Simulation summary

When a N–Zn defect pair (NO–ZnAl) in sapphire (aluminum(III) oxide) (charge 0, spin 1, about C1 symmetry, nucleus: Zn with 5 O at 1.91 to 2.22 Å and 1 N at 2.28 Å, part of the defect, 2.28 Å from the atom with the most spin) is calculated with HSE06, the ⁶⁷Zn electric quadrupole coupling e²qQ/h is 22.8 MHz, the η$_Q$ is 0.05, the atomic spin population (Voronoi partitioning) is 0.038 electrons, the integrated s spin density inside the atomic PAW sphere is -0.005 electrons, the PAW-sphere p spin population of the atom is -0.003 electrons and the d-orbital spin population in the atom's PAW sphere is 0.042 electrons.
When BaTiO$_3$ (perovskite, 8 f.u.) with 1 Bi-for-Ba and 1 Li-for-Ba substitutions (lowest arrangement found, stress-free, space group P4mm, pseudocubic axes a ≤ b ≤ c) is calculated with PBEsol (remark: not checked against measurements; includes local shifts around the defects), the mean Ti polar displacement along the a axis is 0.000 Å, the average polar shift of Ti in the b direction is 0.000 Å and the average polar shift of Ti in the c direction is 0.239 Å.